Calculated properties

1. O vacancy with added H and F near the interface of monoclinic HfO2(001) on amorphous SiO2, d = 0.2 Å from interface 1 into m-HfO₂: HISS (remark: one site in one model; includes a wider rearrangement of the stack; the same calculation in HSE06 missed its lab check) transition level above valence band of monoclinic HfO2 (+2/0) 3.82 eV